Task: estimate the optB88-vdW result for PdTe2 [P-3m1].
Answer: D(E) averaged from about 0.4 eV below to about 0.4 eV above EF 0.471 states/eV per atom

Q: What does r2SCAN+SOC give for the (100) facet of tetragonal LaRh2P2 (lanthanum rhodium phosphide) [P4/nmm, No. 129] (6.2-Å-thick slab)?
A: The theoretical E_gap is 0.00 eV.